Computed values

MS2 run on Ga2Al4P3Sb3 in Pmm2 (remark: doubtful: it includes the strain energy of another functional's geometry) finished: energy relative to the P-4m2 order with 22% unlike pairs = -0.262 meV/atom